| Crystal | Symmetry | Case | Method | Remark | Result |
|---|---|---|---|---|---|
| WTe2 | Pmn21 | - | PBE+D3(BJ) | - | density of states within about 0.4 eV of the Fermi level 0.294 states/eV per atom |
| Pt2S2Se4Ti | P3m1 | neutral missing Ti atom, 36-atom host supercell | PBE+D3(BJ) | - | density of states within about 0.4 eV of the Fermi level 0.290 states/eV per atom |
| ordered W0.75Mo0.25Si2 | Pmmm | neutral missing W atom (site 1 of 2), 24-atom host supercell | DFT (PBE) | - | density of states within about 0.4 eV of the Fermi level 0.161 states/eV per atom |
| Al4CuIr | I422 | - | DFT (PBEsol) | - | density of states within about 0.4 eV of the Fermi level 0.410 states/eV per atom |
| As4In5N | Cm | neutral missing As atom (site 4 of 4), 30-atom host supercell | DFT (PBE) | - | density of states within about 0.4 eV of the Fermi level 0.144 states/eV per atom |
| NiPdSi2 | P21/m | - | DFT (PBEsol) | - | density of states within about 0.4 eV of the Fermi level 0.324 states/eV per atom |
| B2 MnZn | - | Al at the Zn position, 1 out of 16 | DFT (PBE) | - | density of states within about 0.4 eV of the Fermi level 0.663 states/eV per atom; net spin moment of the cell 0.000 μB; largest spin moment on one atom 3.328 μB |
| WN | P63/mmc | - | DFT (PBE) | - | density of states within about 0.4 eV of the Fermi level 0.409 states/eV per atom |
| HfNb2 | P-3m1 | Mn at the Hf position, doped with 8.33% manganese | DFT (PBEsol) | - | density of states within about 0.4 eV of the Fermi level 1.374 states/eV per atom |
| Fe2HfO4 | Fd-3m | - | DFT (PBEsol) | - | density of states within about 0.4 eV of the Fermi level 0.534 states/eV per atom; spin polarisation near the Fermi level -99.91 %; largest spin moment on one atom 3.567 μB |
| ordered Hf0.2Zr0.6Ti0.2N | R3m | neutral missing N atom (site 1 of 5), 40-atom host supercell | DFT-LDA | - | density of states within about 0.4 eV of the Fermi level 0.335 states/eV per atom |
| Al3Ru2 | I4/mmm | Cd at the Al position (next to 9 Al and 5 Ru), 1 out of 27 | optB88-vdW | - | density of states within about 0.4 eV of the Fermi level 0.338 states/eV per atom |
| Al8KLa | C2/m | neutral missing Al atom (site 1 of 4), 30-atom host supercell | DFT (PBE) | - | density of states within about 0.4 eV of the Fermi level 0.352 states/eV per atom |
| Al6TiW | C2/m | Ge at the Al position (next to 8 Al, 1 Ti and 3 W), 1 out of 18 | BLYP | - | density of states within about 0.4 eV of the Fermi level 0.339 states/eV per atom |
| SeZn | Fm-3m | - | DFT-LDA | doubtful | density of states within about 0.4 eV of the Fermi level 0.277 states/eV per atom |
| VReB4 | P-6m2 | neutral B vacancy (site 1 of 2), 24-atom cell | DFT (PBE) | - | density of states within about 0.4 eV of the Fermi level 0.356 states/eV per atom |
| NaCd2Ga | F-43m | - | DFT (PBE) | doubtful | density of states within about 0.4 eV of the Fermi level 0.337 states/eV per atom |
| α-SnO | P4/nmm | - | r2SCAN+rVV10 | - | density of states within about 0.4 eV of the Fermi level 0.037 states/eV per atom |
| C4NbSi3 | R3m | neutral Nb-on-Si antisite (site 1 of 3), 32-atom host supercell | LAK | doubtful: the average over energy may be far from the value at the Fermi level itself, and can even change the other way | density of states within about 0.4 eV of the Fermi level 0.260 states/eV per atom |
| AlCLa3 | Pm-3m | - | DFT (PBE) | - | density of states within about 0.4 eV of the Fermi level 0.783 states/eV per atom |
| AsClFe2 | - | sheet | DFT (PBE) | - | density of states within about 0.4 eV of the Fermi level 0.505 states/eV per atom; spin polarisation near the Fermi level 22.01 %; largest spin moment on one atom 2.348 μB |
| ZrTiN2 | R-3m | - | DFT (PBE) | - | density of states within about 0.4 eV of the Fermi level 0.366 states/eV per atom |
| MoN | P63/mmc | Nb at the Mo position (site 1 of 2), biaxial ε∥ = -0.8% on (0001), doping level 1/16 | r2SCAN meta-GGA | - | density of states within about 0.4 eV of the Fermi level 0.348 states/eV per atom |
| ZrTi | C2/m | - | LAK | - | density of states within about 0.4 eV of the Fermi level 1.058 states/eV per atom |